compound, system, functional, remark, result
added Zr atom in a-Ir45Ta55, "largest-void insertion with ionic relaxation, mean of the per-site values", RPBE on r²SCAN geometries, not checked against measurements; a learned potential made the glass, incorporation energy with respect to bulk Zr 0.35 eV; solution energy at the transition state of the lowest-barrier hop (bulk Zr reference) 1.79 eV
"InGaZnO4 (amorphous, surface OH: 6.9 nm⁻²)", "band of the symmetric N-C stretch of CH3 bonded to N (one mode per cell) at the reacting site before the step O-H* + O-SiMe2(NMe2)* → (O)2SiMe2* + HNMe2 (earlier: SiMe2(NMe2)2 binds at O-H and loses NMe2 as HNMe2), in-plane cell area of 1.2 nm²", GGA-PBEsol, "not checked against measurements; one small patch, and a learned potential made the glass", IR intensity per cell from the dynamic dipole normal to the surface 16 km/mol
surface-fluorinated monoclinic HfO2(001) bearing 7.6 bridging fluorine atoms per square nanometer, "Cl atom (bonded to Cl, and to Hf of the surface) of intact adsorbed Cl2, coverage = 0.95/nm2", r²SCAN on r²SCAN+rVV10 geometries, "one of several forms of this termination; the surface is metastable, as it has a lower form", Q_Bader of Cl (ground state) -0.01 e
isolated slab with 6 metal-atom layers built from bulk ferroelectric Pca21 HfO2 in the (100) orientation, "polarization along c, 1×2 supercell of 51 Å², unpassivated, 1 Ta on Hf sites and 1 N on O sites, dopants at the surface cation layer", r²SCAN on r²SCAN+rVV10 geometries, not checked against measurements, "incorporation energy of Ta from monoclinic TaON, with monoclinic HfO2 as by-product -0.209 eV per Ta; change in the vacuum level difference across the slab relative to the undoped slab (surface closer to the dopants minus surface farther away) -0.26 eV"